DFT results

According to PBEsol, Pd substituting for Pt (site 1 of 2) in FePt3 in P4/mmm (1 in 24) has a substitutional energy of 0.13 eV.

At the PBEsol level, a (110)-cut slab of Cu<sub>4</sub>NiPd (~9 Å thick, outermost Cu replaced by Zn) shows a mean nearest-neighbour (NN) spacing of 2.465 Å, a separation of the outermost nuclei along the surface normal of 7.894 Å and a separation between a replacement atom and the closest atom in the rest of the thin film of 2.398 Å.